First-principles data

According to RPBE//r2SCAN+rVV10, the reaction O-Sb(OEt)2* + Te(SiMe3)2 → O-Sb(OEt)(Te(SiMe3))* + SiMe3(OEt) (ligand swap with a co-reactant; following O-H* + Sb(OEt)3 → O-Sb(OEt)2* + EtOH; the grafted Sb is bonded to one O of the surface) on α-cristobalite SiO2(101) with 4.9 single silanols per nm² (1.63 nm² cell) (remark: not checked against measurements; includes a rearrangement after desorption) has a desorption energy of the gaseous product of -1.45 eV.
At the DFT (r2SCAN) level, Si_O in cubic scandium oxide in No. 206 shows a distance from the Si atom to its nearest neighbour, O (charge +6) of 1.61 Å, a displacement of the Si atom from the lattice site (charge +6) of 2.68 Å, a distance from the Si atom to its nearest neighbour, O (charge +4) of 1.66 Å, a displacement of the Si atom from the lattice site (charge +4) of 2.14 Å, a distance from the Si atom to its nearest neighbour, O (charge +3) of 1.66 Å and a displacement of the Si atom from the lattice site (charge +3) of 2.22 Å.
According to LAK on r2SCAN geometries, an O atom (bonded to 1 In and 2 Ga; 2.57 Å from the defect) at an O vacancy holding two H (charge +2; as one H on metal and a hydroxyl; the missing O was bonded to 3 Ga; nearest metals Ga at 1.5 Å, Zn at 2.9 Å, Ga at 3.0 Å, Ga at 3.0 Å and Ga at 3.0 Å) in amorphous mixed oxide of indium, gallium and zinc in the atomic proportions 1:4:1 (remark: such values missed their lab check; a learned potential made the glass; includes a lasting rearrangement of the glass) has a quadrupole coupling C_Q of ¹⁷O of 5.10 MHz.
According to DD-PBE0 on HSE06 geometries, Ca on Ga's site next to Hf on Ga's site in beta-Ga2O3 in C2/m (charge +1, spin 1/2, on the Ga site with 6 O at a mean 2.00 Å and the Ga site with 6 O at a mean 2.00 Å, about C1 symmetry, nucleus: O with 2 Ga at 1.91 to 2.07 Å and 1 Ca at 2.29 Å, with the most spin) has an isotropic ¹⁷O hyperfine coupling a of -56.6 MHz, an axial ¹⁷O hyperfine coupling b (A∥ = a + 2b) of -127 MHz, a quadrupole coupling eQVzz/h of ¹⁷O of -14.3 MHz and a net spin on the atom (in its Voronoi cell) of 0.857 electrons.
At the r2SCAN+rVV10 level, the reaction Ge-Ge + H2 → Ge-H + H-Ge of one molecule with one Ge-Ge bond in a-GeSe (for one 2.55 Å bond taken as typical, between an attacked Ge with 2 Se and 2 Ge nearest neighbours and a leaving Ge with 3 Se and 1 Ge at 105°, 115° and 132° to the bond) (remark: this method missed its lab check on reaction energies; a learned potential made the glass; includes a lasting rearrangement of the glass) shows a reaction energy (from the free gas and the empty glass, negative if favourable) of 0.49 eV.
At the r2SCAN+rVV10 on rev-vdW-DF2 geometries level, an ordered monolayer of the carboxylic acid C13H26O2 (R-COOH → RCOO* + H*, R = dodecyl, H* on a surface anion) on bare RuO2(110) (remark: this kind of calculation missed its lab check; r2SCAN+rVV10's magnetism here may be an artefact; at one density or more, not every molecule is bonded to the surface; at one density or more, protons moved, so the layer isn't quite the equation's product; at one density or more, without spin, though the layer may be magnetic) shows a packing density with the lowest energy per molecule (out of 2.55, 3.4 and 5.1) of 2.55 molecules/nm².
According to LDA on r2SCAN+rVV10 geometries, a shorted capacitor of polar (Pca21) Hf0.5Zr0.5O2 (001) between Ta-ended TaN(111) electrodes (8 cation planes thick, ordered alloy, rock-salt TaN strained to fit the film, abrupt single-domain model, polarization counted from cubic fluorite, with 1/2 O removed for each outermost cation at its top interface, polarized toward the top interface) (remark: the same calculation in HSE06 missed its lab check; an electrode reconstructed) has an electron barrier (interface that the polarization points away from) of 0.75 eV, an electron barrier (interface that the polarization points toward) of 0.44 eV, a hole barrier (interface that the polarization points away from) of 3.23 eV and a hole barrier (interface that the polarization points toward) of 3.54 eV.
At the RPBE ΔSCF on r2SCAN+rVV10 geometries level, an F atom (bonded to Pt of the surface; F-surface Pt 2.03 Å) of reacted ClF3 (split into ClF (on Pt) and 2 × F (on Pt)) on bare Pt(111) (coverage 0.94 per nm²) (remark: not checked against measurements; other products may be lower) shows a core-level F 1s binding-energy shift (relative to F bonded to Cl in gaseous ClF3, a mean over 3 such atoms, after adding the adsorbate-free surface's work function) of -5.44 eV.
At the transition-state theory on r2SCAN+rVV10 with PBEsol's prefactor level, a single In adatom on Pd(100) (remark: this method missed its lab check on barriers; the slab's magnetism may be an artefact) shows a rate per path of hopping in the easiest direction (25 °C) of 50 s⁻¹, a rate per path of hopping in the easiest direction (100 °C) of 7700 s⁻¹, a rate per path of hopping in the easiest direction (250 °C) of 2.4e+06 s⁻¹ and a rate per path of hopping in the easiest direction (400 °C) of 5.7e+07 s⁻¹.
At the DFT (r2SCAN) level, P42/nmc tetragonal Hf0.5Zr0.5O2:N (3.12% of anion sites) with charge-compensating V_O (1.56% of O sites) (film constrained in plane to the (111) net of the polar phase, biaxially strained by 0%, own lowest-energy orientation, alloy modeled by one Hf16Zr16O61N2 SQS) (remark: the same calculation in r2SCAN+rVV10 missed its lab check; the tetragonal cell is distorted, and is tetragonal only on average; linear only in small fields) shows a mean static permittivity (at fixed strain) of 51.4, a static permittivity normal to the film (at fixed strain, with its fourfold axis at about 55° to the film's normal) of 43.4, a lowest principal static permittivity (at fixed strain) of 19.9, a middle principal static permittivity (at fixed strain) of 45.5 and a highest principal static permittivity (at fixed strain) of 89.0.
At the DFT (r2SCAN) level, Ga in solid solution in Mo2C (dimolybdenum carbide) in No. 60 (chemical-potential range limited by precipitation of the pure elements or by vacancies forming spontaneously, without other compounds as competing phases) (remark: not checked against measurements) shows an equilibrium activation energy of diffusion as an interstitial, from its most stable site (Mo-rich) of 4.17 eV and an equilibrium activation energy of diffusion as an interstitial, from its most stable site (C-rich) of 4.42 eV.
At the HSE06 ΔSCF on r2SCAN geometries level, the Cd_In-Se_P complex in zinc blende indium phosphide in No. 216 (charge 0, atom: Cd with 3 P at 2.52 Å and 1 Se at 2.77 Å, part of the defect) (remark: such values missed their lab check, which had only other elements; one k-point can split like atoms by about 0.3 eV) shows a core-level Cd 3d binding-energy shift (relative to Cd on In's site at charge -1) of 0.52 eV.
According to RPBE//rev-vdW-DF2, the reaction MoH2(EtCp)2* → MoH2(cyclo[C(CH2CH2)CHCHCHCH])(EtCp)* + H* on Mo(110) precovered with 1.7 (EtCp) per nm² (1.75 nm² surface supercell) (remark: an adsorbate's ring lies on the surface, and has nearly left its metal) has an activation barrier from the adsorbed reactant of 1.67 eV.
According to LAK on r2SCAN geometries, a Ga atom (bonded to 6 O; 3.76 Å from the defect) at an O vacancy holding two H (charge 0; as two H on metals; the missing O was bonded to 2 In and 1 Ga; nearest metals Ga at 1.9 Å, Ga at 2.7 Å, In at 2.9 Å, Ga at 3.2 Å and In at 3.3 Å) in amorphous In-Ga-O with In:Ga = 1:2 (remark: such values missed their lab check; a learned potential made the glass) has a quadrupole coupling C_Q of ⁷¹Ga of 16.5 MHz.
According to r2SCAN on HSE06 geometries, Ga on Si's site next to interstitial H in zinc-blende SiGe in F-43m (an ordered alloy, charge -1, spin 1/2, about Cs symmetry, nucleus: Ga with 4 Ge at 2.40 to 2.41 Å, part of the defect, 4.36 Å from the atom with the most spin) (remark: this charge is never the stable one; probably depends on the cell's size; the isotropic part lacks core polarization; in a test radical the isotropic part was over 25% off the all-electron value) has an isotropic ⁶⁹Ga hyperfine coupling a of -3.34 MHz and an axial ⁶⁹Ga hyperfine coupling b (A∥ = a + 2b) of -0.70 MHz.
According to hybrid DFT (HSE06), interstitial hydrogen close to the interface between SiO2 and GaN(1-100) (5.3 Å into the GaN from interface 1, bonded to 1 N at charge +1, bonded to 3 Ga at charge -1, Fermi level at the VBM of GaN, against H2 molecules) (remark: one site in one model; not checked against measurements) has a formation energy (charge 0) of 2.98 eV and a formation energy (charge -1) of 4.90 eV.